Calculated properties

| crystal | space group | method | plasma frequency [eV] | rms Fermi velocity [×10⁵ m/s] | resistivity times mean free path [×10⁻¹⁶ Ω m²] | lowest plasma frequency [eV] | highest plasma frequency [eV] | resistivity times mean free path along best axis [×10⁻¹⁶ Ω m²] |
|---|---|---|---|---|---|---|---|---|
| Zr$_2$Ru | I4/mmm | r²SCAN | 4.54 | 4.02 | 10.4 | 3.11 | 5.11 | 8.34 |
| Ca2ZrNbN4 | P2/m | r²SCAN | 4.10 | 6.01 | 18.2 | 3.72 | 4.50 | 15.5 |
| Ti2Si3 | Fmmm | r²SCAN | 2.34 | 3.89 | 36.1 | 2.11 | 2.63 | 29.4 |
| Au$_8$InAl$_2$ | C2/m | r²SCAN | 6.29 | 11.0 | 14.2 | 5.75 | 6.73 | 12.5 |
| Ni$_5$SnSb | P4/mmm | r²SCAN | 3.86 | 3.95 | 13.7 | 3.56 | 4.40 | 10.6 |
| Hf4IrBi2 | I4/mcm | r²SCAN | 2.08 | 3.32 | 39.7 | 1.46 | 2.96 | 18.0 |
| CaYIn$_4$O$_8$ | R3m | r²SCAN | 2.44 | 5.62 | 47.5 | 2.25 | 2.79 | 37.7 |
| RuSnSr<sub>3</sub>O<sub>7</sub> | I4mm | r²SCAN | 1.90 | 3.24 | 49.3 | 0.04 | 2.32 | 32.9 |